With r2SCAN, we obtain for MgAl5 in P-6m2 a reflectance at 450 nm of 93 %, a reflectance at 550 nm of 93 %, a reflectance at 633 nm of 92 % and a reflectance at 650 nm of 92 %.
Calculations on B2 Co1 Ni1 Sc1 in I-4m2, No. 119 with r2SCAN yield a reflectance at 450 nm of 51 %, a reflectance at 550 nm of 54 %, a reflectance at 633 nm of 62 % and a reflectance at 650 nm of 63 %.
Calculations on Au4 Mg1 Pd3 in C222, No. 21 with r2SCAN yield a reflectance at 450 nm of 53 %, a reflectance at 550 nm of 58 %, a reflectance at 633 nm of 61 % and a reflectance at 650 nm of 61 %.
With r2SCAN, we obtain for Ag5 Ca2 Zn4 in Immm, No. 71 a reflectance at 450 nm of 69 %, a reflectance at 550 nm of 76 %, a reflectance at 633 nm of 76 % and a reflectance at 650 nm of 76 %.
Calculations on In5 Sc4 Sr1 in P4/mmm, No. 123 with r2SCAN yield a reflectance at 450 nm of 53 %, a reflectance at 550 nm of 55 %, a reflectance at 633 nm of 56 % and a reflectance at 650 nm of 57 %.
Calculations on Sc3AsOS in P21/m with r2SCAN yield a reflectance at 450 nm of 25 %, a reflectance at 550 nm of 26 %, a reflectance at 633 nm of 25 % and a reflectance at 650 nm of 26 %.
With r2SCAN, we obtain for Au1 P1 Se2 Y4 in P2/m, No. 10 a reflectance at 450 nm of 29 %, a reflectance at 550 nm of 26 %, a reflectance at 633 nm of 26 % and a reflectance at 650 nm of 28 %.
Calculations on O1 Sc1 Y2 Zr1 in P4/mmm, No. 123 with r2SCAN yield a reflectance at 450 nm of 46 %, a reflectance at 550 nm of 47 %, a reflectance at 633 nm of 51 % and a reflectance at 650 nm of 51 %.
Calculations on Ni1 Rh2 Y4 in R-3m, No. 166 with r2SCAN yield a reflectance at 450 nm of 38 %, a reflectance at 550 nm of 49 %, a reflectance at 633 nm of 54 % and a reflectance at 650 nm of 54 %.
With r2SCAN, we obtain for Pt5Zn2Si in Pbam a reflectance at 450 nm of 55 %, a reflectance at 550 nm of 62 %, a reflectance at 633 nm of 65 % and a reflectance at 650 nm of 67 %.
Calculations on Pd1 Ti8 Zn3 in P4/mmm, No. 123 with r2SCAN yield a reflectance at 450 nm of 52 %, a reflectance at 550 nm of 60 %, a reflectance at 633 nm of 60 % and a reflectance at 650 nm of 60 %.
With r2SCAN, we obtain for Co1 Ir1 Te6 in R-3, No. 148 a reflectance at 450 nm of 57 %, a reflectance at 550 nm of 61 %, a reflectance at 633 nm of 59 % and a reflectance at 650 nm of 58 %.
With r2SCAN, we obtain for Ag1 Ru2 Sc3 in P4/mmm, No. 123 a reflectance at 450 nm of 43 %, a reflectance at 550 nm of 41 %, a reflectance at 633 nm of 51 % and a reflectance at 650 nm of 53 %.
With r2SCAN, we obtain for ZrIrIn5 in P4/mmm a reflectance at 450 nm of 48 %, a reflectance at 550 nm of 51 %, a reflectance at 633 nm of 52 % and a reflectance at 650 nm of 51 %.
With r2SCAN, we obtain for Cu1 La2 Pd2 in Immm, No. 71 a reflectance at 450 nm of 44 %, a reflectance at 550 nm of 46 %, a reflectance at 633 nm of 55 % and a reflectance at 650 nm of 56 %.
With r2SCAN, we obtain for Ir2WAl in P4/mmm a reflectance at 450 nm of 57 %, a reflectance at 550 nm of 57 %, a reflectance at 633 nm of 51 % and a reflectance at 650 nm of 50 %.
Calculations on Ag1 Ca1 Ni1 in Imma, No. 74 with r2SCAN yield a reflectance at 450 nm of 61 %, a reflectance at 550 nm of 60 %, a reflectance at 633 nm of 57 % and a reflectance at 650 nm of 57 %.
With r2SCAN, we obtain for Ca1 Ga2 Pd1 Pt1 in P4/nmm, No. 129 a reflectance at 450 nm of 57 %, a reflectance at 550 nm of 67 %, a reflectance at 633 nm of 67 % and a reflectance at 650 nm of 68 %.
Calculations on Pd3 Sr1 Y2 in P4/mmm, No. 123 with r2SCAN yield a reflectance at 450 nm of 37 %, a reflectance at 550 nm of 51 %, a reflectance at 633 nm of 61 % and a reflectance at 650 nm of 62 %.
Calculations on Ag4 Ba1 Mg4 in I4/m, No. 87 with r2SCAN yield a reflectance at 450 nm of 67 %, a reflectance at 550 nm of 70 %, a reflectance at 633 nm of 71 % and a reflectance at 650 nm of 72 %.
Calculations on Cu5 Ni1 Zn6 in Immm, No. 71 with r2SCAN yield a reflectance at 450 nm of 33 %, a reflectance at 550 nm of 73 %, a reflectance at 633 nm of 80 % and a reflectance at 650 nm of 81 %.
With r2SCAN, we obtain for Ag1 In1 Mg2 in I4/mmm, No. 139 a reflectance at 450 nm of 81 %, a reflectance at 550 nm of 80 %, a reflectance at 633 nm of 79 % and a reflectance at 650 nm of 78 %.
Calculations on Au3 Pd2 Zn4 in C2/m, No. 12 with r2SCAN yield a reflectance at 450 nm of 43 %, a reflectance at 550 nm of 74 %, a reflectance at 633 nm of 78 % and a reflectance at 650 nm of 78 %.
With r2SCAN, we obtain for TaPd5Ag2 in I4/mmm a reflectance at 450 nm of 63 %, a reflectance at 550 nm of 64 %, a reflectance at 633 nm of 62 % and a reflectance at 650 nm of 62 %.
Calculations on BaSrAl2Ge2 in P-3m1 with r2SCAN yield a reflectance at 450 nm of 39 %, a reflectance at 550 nm of 42 %, a reflectance at 633 nm of 37 % and a reflectance at 650 nm of 35 %.
With r2SCAN, we obtain for La5 Pb3 Ru1 in P6_3/mcm, No. 193 a reflectance at 450 nm of 49 %, a reflectance at 550 nm of 49 %, a reflectance at 633 nm of 50 % and a reflectance at 650 nm of 49 %.
With r2SCAN, we obtain for Mg1 Mo1 Sc1 in P4/nmm, No. 129 a reflectance at 450 nm of 57 %, a reflectance at 550 nm of 58 %, a reflectance at 633 nm of 60 % and a reflectance at 650 nm of 61 %.
Calculations on Fe1 Hf1 Pt2 in I4/mmm, No. 139 with r2SCAN yield a reflectance at 450 nm of 53 %, a reflectance at 550 nm of 52 %, a reflectance at 633 nm of 55 % and a reflectance at 650 nm of 55 %.
With r²SCAN+rVV10, we obtain for CsPaPt2Sb2 in P-3m1 a reflectance at 450 nm of 35 %, a reflectance at 550 nm of 40 %, a reflectance at 633 nm of 40 % and a reflectance at 650 nm of 39 %.
Calculations on Ge2 Ni1 Rh1 Sr1 in P4/nmm, No. 129 with r2SCAN yield a reflectance at 450 nm of 45 %, a reflectance at 550 nm of 53 %, a reflectance at 633 nm of 57 % and a reflectance at 650 nm of 57 %.
Calculations on B1 Nb10 Si6 in P-31m, No. 162 with r2SCAN yield a reflectance at 450 nm of 49 %, a reflectance at 550 nm of 52 %, a reflectance at 633 nm of 56 % and a reflectance at 650 nm of 57 %.
Calculations on Cu6 Sc12 Sn1 in Im-3, No. 204 with r2SCAN yield a reflectance at 450 nm of 47 %, a reflectance at 550 nm of 58 %, a reflectance at 633 nm of 59 % and a reflectance at 650 nm of 59 %.